Simulation summary

Q: What does PET-MAD-S 1.6+D3(BJ) (machine-learned potential) give for Ga₇InS₃Se₅ [P3m1] ((0001) biaxial strain, ε = -1.5%)?
A: The mean atomic volume is 23 Å3/atom.

Task: estimate the DFT (PBEsol) result for NaLiAuF6 [P-31c].
Answer: mean atomic volume 13 Å3/atom